Calculated properties

| Compound | Space group | Theory | Formation energy [eV/atom] |
|---|---|---|---|
| Tl3AsO4 | P63 | r2SCAN | -1.2 |